| Crystal | Space group | Case | Theory | Remark | ¹⁷⁷Hf isotropic hyperfine parameter a_iso [MHz] | Axial part (A∥ − A_iso)/2 of the ¹⁷⁷Hf hyperfine tensor [MHz] |
|---|---|---|---|---|---|---|
| monoclinic HfO2 | P21/c | point defect Ru_Hf, charge +2, spin 1, about C1 symmetry, nucleus: Hf with 7 O at 2.03 to 2.23 Å, 3.43 Å from the atom with the most spin | r2SCAN on HSE06 geometries | hardly checked against measurements for such a metal; the isotropic part lacks core polarization | 5.83 | 0.93 |